{"compound": "bare Cu(111)", "system": "reaction Ru(chd)(CO)3 → Ru(CO)3* + chd* (Ru(chd)(CO)3 = tricarbonyl(1,3-cyclohexadiene)ruthenium) at a full inhibitor layer of acetylacetone (enol) (bound by Hacac → C5H7O2* + ½ H2; 2.7 per nm²), 1.48 nm² cell, gas at 10 Pa", "method": "transition-state theory on rev-vdW-DF2//r2SCAN+rVV10", "remark": "not checked against measurements; from a constrained structure, not a true saddle; the inhibitors move aside, over an unknown barrier; with estimated vibrations", "Arrhenius parameter Ea for the rate constant from the adsorbed state at 250 °C [eV]": 0.76, "common logarithm of the forward reaction rate coefficient (per second, from the adsorbed state) at 250 °C": 6.7, "log10 of the rate constant of the reverse reaction in s⁻¹ at 250 °C": 2.9, "log10 of the forward rate per site in s⁻¹ at 250 °C, ignoring the reverse reaction": -6.8}
{"compound": "dried amorphous SiO2, with strained, exposed Si and 1.4 free OH per nm²", "system": "reaction C6H6N* + H2 → aniline + H* at a full inhibitor layer of aniline (bound by aniline → C6H6N* + H*; 1.4 per nm²), 1.45 nm² cell", "method": "r2SCAN+rVV10", "remark": "one patch of a glass that a learned potential made; the slab has a lower form", "d_H-Si (new bond, product state) [Å]": 1.46}
{"compound": "clean amorphous HfO2", "system": "(1-ethyl-1,4-cyclohexadiene)(ethylbenzene)ruthenium adsorbed, 1.19 nm² supercell", "method": "HSE06-D3(BJ)//r2SCAN+rVV10", "remark": "not checked against measurements; one patch of a glass that a learned potential made", "adsorption energy of the intact molecule, negative when bound [eV]": -1.97}
{"compound": "clean TiN(100)", "system": "bis(ethylcyclopentadienyl)ruthenium adsorbed on a full inhibitor layer of 1-octanethiol (bound by OctSH → C8H17S* + ½ H2; 5.6 per nm²), less one molecule per cell,, 1.78 nm² supercell", "method": "transition-state theory on optB88-vdW//r2SCAN+rVV10", "remark": "not checked against measurements; the reference layer relaxed to a lower form; with estimated vibrations", "log10 of the molecular desorption rate constant in s⁻¹ at 150 °C": 10.1, "log10 of the molecular desorption rate constant in s⁻¹ at 250 °C": 11.7, "log10 of the molecular desorption rate constant in s⁻¹ at 350 °C": 12.7}
{"compound": "bare W(110)", "system": "reaction [C4H9S]* + MoCp2H2 → H* + [C4H9S]MoH(C5H5)2 (MoCp2H2 = bis(cyclopentadienyl)dihydridomolybdenum) at a full inhibitor layer of butanethiol (bound by BuSH → C4H9S* + ½ H2; 6.1 per nm²), 1.48 nm² cell, gas at 10 Pa", "method": "transition-state theory on r2SCAN+rVV10", "remark": "not checked against measurements; from a constrained structure, not a true saddle; the final products' energy is unknown; with estimated vibrations", "base-10 logarithm of the per-site net rate in s⁻¹ at 150 °C, assuming no competing reactions": -71.4, "base-10 logarithm of the per-site net rate in s⁻¹ at 250 °C, assuming no competing reactions": -58.0, "base-10 logarithm of the per-site net rate in s⁻¹ at 350 °C, assuming no competing reactions": -48.8}
{"compound": "clean Ru(0001)", "system": "reaction HfCp2Me2 → C12H15Hf* + H* (by C-H scission; HfCp2Me2 = bis(cyclopentadienyl)dimethylhafnium) at a full inhibitor layer of aniline (bound by aniline → C6H6N* + ½ H2; 1.9 per nm²), surface cell area 1.57 nm², p = 10 Pa", "method": "transition-state theory on r2SCAN+rVV10", "remark": "not checked against measurements; assumes that the H is carried off; with estimated vibrations", "base-10 logarithm of the per-site net rate in s⁻¹ at 150 °C, assuming no competing reactions": 4.1, "base-10 logarithm of the per-site net rate in s⁻¹ at 250 °C, assuming no competing reactions": 3.8, "base-10 logarithm of the per-site net rate in s⁻¹ at 350 °C, assuming no competing reactions": 2.9}